Mg2 O1 S1 (space group Pmmn) / r2SCAN meta-GGA / heat of formation -2.26 eV/atom
CuAlTe2 (space group I-42d) / r2SCAN meta-GGA / heat of formation -0.43 eV/atom
Hg1 K2 Sn1 Te4 (space group I-42m) / r2SCAN+rVV10 / heat of formation -0.69 eV/atom
In2 La3 O12 Sr2 Ta1 (space group P2$_1$/c) / r2SCAN meta-GGA / heat of formation -3.06 eV/atom
WMo35N19 (space group Cm) / r2SCAN meta-GGA / heat of formation -0.35 eV/atom
B4 Be1 W4 (space group Amm2) / r2SCAN meta-GGA / heat of formation -0.36 eV/atom
H2 I1 Sc1 (space group P2$_1$/c) / r2SCAN meta-GGA / heat of formation -0.86 eV/atom
Bi4 Cs1 Hf10 Rh1 Zn3 (space group P4mm) / r2SCAN+rVV10 / heat of formation -0.32 eV/atom
O6 Rh1 Ti1 V1 (space group P2$_1$) / r2SCAN meta-GGA / heat of formation -2.32 eV/atom
MgTa$_2$O$_6$ (magnesium tantalate) (space group P-31m) / HSE06 hybrid DFT / heat of formation -2.89 eV/atom
O3 Rb1 Sb1 (space group R-3) / PBE0 / heat of formation -1.59 eV/atom
Cu3 O8 Ta1 Ti2 (space group C2/m) / r2SCAN meta-GGA / heat of formation -2.24 eV/atom